Within r²SCAN+U and HSE06, Mo(PO4)F [C2/m] is found to have a highest polar LO phonon frequency of 1238 cm^-1.